Relaxed structures from a DFT study of the reaction Si3H8* → SiH3SiH2* + SiH3* on Si-terminated CoSi2(111) precovered with 2.7 Me-amd per nm²

They can include metastable forms and reference structures, such as a clean host or a free molecule. Learned potentials proposed many of the starting structures, and made any amorphous part.

A slab (C16Co48H36N8Si96), relaxed in rev-vdW-DF2 with the first 72 atoms held:
204
Lattice="13.1029 0 0 -6.5515 11.3475 0 0 0 32.5" pbc="T T F"
Si 4.368 0 6
Si 10.919 0 6
Si 1.092 1.891 6
Si 7.643 1.891 6
Si -2.184 3.783 6
Si 4.368 3.783 6
Si 1.092 5.674 6
Si 7.643 5.674 6
Si -2.184 7.565 6
Si 4.368 7.565 6
Si -5.46 9.456 6
Si 1.092 9.456 6
Co 2.184 0 6.772
Co 8.735 0 6.772
Co -1.092 1.891 6.772
Co 5.46 1.891 6.772
Co 2.184 3.783 6.772
Co 8.735 3.783 6.772
Co -1.092 5.674 6.772
Co 5.459 5.674 6.772
Co -4.368 7.565 6.772
Co 2.184 7.565 6.772
Co -1.092 9.456 6.772
Co 5.459 9.456 6.772
Si 0 0 7.544
Si 6.551 0 7.544
Si 3.276 1.891 7.544
Si 9.827 1.891 7.544
Si 0 3.783 7.544
Si 6.551 3.783 7.544
Si -3.276 5.674 7.544
Si 3.276 5.674 7.544
Si 0 7.565 7.544
Si 6.551 7.565 7.544
Si -3.276 9.456 7.544
Si 3.276 9.456 7.544
Si 2.184 0 9.088
Si 8.735 0 9.088
Si -1.092 1.891 9.088
Si 5.46 1.891 9.088
Si 2.184 3.783 9.088
Si 8.735 3.783 9.088
Si -1.092 5.674 9.088
Si 5.459 5.674 9.088
Si -4.368 7.565 9.088
Si 2.184 7.565 9.088
Si -1.092 9.456 9.088
Si 5.459 9.456 9.088
Co 0 0 9.861
Co 6.551 0 9.861
Co 3.276 1.891 9.861
Co 9.827 1.891 9.861
Co 0 3.783 9.861
Co 6.551 3.783 9.861
Co -3.276 5.674 9.861
Co 3.276 5.674 9.861
Co 0 7.565 9.861
Co 6.551 7.565 9.861
Co -3.276 9.456 9.861
Co 3.276 9.456 9.861
Si 4.368 0 10.633
Si 10.919 0 10.633
Si 1.092 1.891 10.633
Si 7.643 1.891 10.633
Si -2.184 3.783 10.633
Si 4.368 3.783 10.633
Si 1.092 5.674 10.633
Si 7.643 5.674 10.633
Si -2.184 7.565 10.633
Si 4.368 7.565 10.633
Si -5.46 9.456 10.633
Si 1.092 9.456 10.633
Si 0.035 0.077 12.168
Si 3.248 1.884 12.177
Si 9.861 1.952 12.171
Si -0.052 3.755 12.174
Si 6.596 3.841 12.171
Si 9.79 5.615 12.187
Si 3.326 5.744 12.171
Si 6.543 7.503 12.181
Si 0.013 7.609 12.156
Si 3.281 9.4 12.191
Si -3.249 9.507 12.16
Si -0.009 11.324 12.182
Co 1.103 5.716 12.847
Co -5.442 9.48 12.846
Co 10.937 0.03 12.883
Co 7.669 1.925 12.901
Co 4.404 3.833 12.909
Co -2.184 7.581 12.856
Co 1.102 9.433 13.049
Co 4.359 0.021 13.062
Co 1.064 1.933 13.164
Co 10.897 3.775 13.235
Co 4.414 7.537 13.215
Co 7.643 5.646 13.26
Si 8.763 0.024 13.535
Si 5.479 1.944 13.536
Si 2.216 3.863 13.454
Si -1.067 5.727 13.499
Si -4.342 7.613 13.498
Si 5.508 9.507 13.492
Si -1.121 9.406 13.738
Si -4.405 11.311 13.748
Si 11.949 1.815 13.849
Si 2.173 7.487 13.789
Si 8.689 3.695 13.875
Si 5.434 5.586 13.906
Si 0.928 5.479 15.142
Si 7.558 9.228 15.111
Si 7.492 1.628 15.159
Si 4.187 3.609 15.213
Si -2.305 7.362 15.151
Si 4.253 11.079 15.156
Si 0.915 9.068 15.338
Si -2.387 11.016 15.349
Si 0.844 1.56 15.441
Si 10.714 3.435 15.512
Si 7.474 5.324 15.542
Si 4.206 7.135 15.514
Co 1.907 3.492 15.608
Co -1.299 5.378 15.698
Co 8.571 7.268 15.707
Co 5.296 9.115 15.689
Co 5.242 1.608 15.771
Co 2.005 11.01 15.776
Co 2.037 7.182 16.142
Co -1.253 9.155 16.071
Co -4.541 11.071 16.077
Co 11.794 1.522 16.365
Si 9.569 1.418 16.524
Si 6.319 3.314 16.541
Co 8.558 3.415 16.479
Co 5.325 5.317 16.483
Si 6.391 10.884 16.532
Si 3.067 1.787 16.623
Si -0.172 3.569 16.629
Si 9.704 5.475 16.643
Si -0.209 7.197 16.627
Si 6.449 7.38 16.628
Si -3.483 9.113 16.613
Si 3.133 9.165 16.57
Si -0.16 11.096 16.575
Si 2.944 5.116 16.793
N 11.796 1.462 18.38
H 7.04 9.488 18.443
H 4.411 10.876 18.433
N 3.013 2.215 18.466
N 8.692 3.438 18.488
N -0.349 3.561 18.469
N 5.706 5.304 18.528
H 0.293 5.543 18.547
N 9.667 5.523 18.474
N 6.465 7.482 18.457
H 3.55 0.196 18.606
H 7.448 1.751 18.629
N 2.83 4.605 18.598
H -2.178 7.199 18.587
H 5.282 3.248 18.75
H 3.166 6.646 18.869
C 11.399 0.267 19.12
C -0.873 2.482 19.095
C 2.789 3.367 19.135
C -3.033 6.761 19.129
H -3.844 7.505 19.094
H 9.1 1.477 19.182
C 8.282 2.216 19.176
C 9.202 4.455 19.163
C -0.201 4.811 19.197
C 6.15 6.377 19.16
C 6.823 8.696 19.171
C 3.173 0.989 19.267
C 5.622 4.098 19.355
H -1.178 5.228 19.474
C 2.878 5.78 19.485
H 5.718 11.148 19.613
H 2.213 0.631 19.68
H 6.603 3.842 19.771
H 7.728 8.575 19.792
H 5.998 9.035 19.819
H 10.65 0.477 19.903
H 1.906 6.026 19.934
H 3.895 1.13 20.087
H 0.404 4.699 20.105
H 7.952 2.367 20.216
H 4.927 4.208 20.201
H -2.727 6.612 20.174
H 3.616 5.657 20.29
C -0.942 2.42 20.603
C 2.543 3.241 20.623
C 9.315 4.488 20.671
C 6.289 6.464 20.664
H 1.831 2.43 20.821
H 11.128 2.253 20.94
H 7.25 6.914 20.947
H -0.353 1.565 20.973
H 10.36 4.648 20.973
H -0.569 3.327 21.085
H 8.973 3.565 21.142
H 2.152 4.163 21.058
H 8.732 5.321 21.087
H 5.505 7.129 21.062
H 3.471 2.986 21.16
H 6.199 5.497 21.163
